Computed values

Mo1 S2 Te2 W1 (space group #156), neutral V_Te center (next to 3 Mo), periodic cell with 24 atoms; GGA-PBE (remark: doubtful); net spin moment of the cell: 0.123 μB; largest spin moment on one atom: 0.048 μB
L12 AlFe3, (111) surface, thickness t = 10.4 Å; MACE-MPA-0 (machine-learned potential); surface energy: 1.95 J/m2